Zr₃Si₃N₈ in R3, #146, neutral missing N atom (next to 3 Si), supercell size: 28 atoms by r2SCAN meta-GGA -> total spin magnetic moment of the cell 0.999 μ_B, highest spin magnetic moment among all atomic sites 0.083 μ_B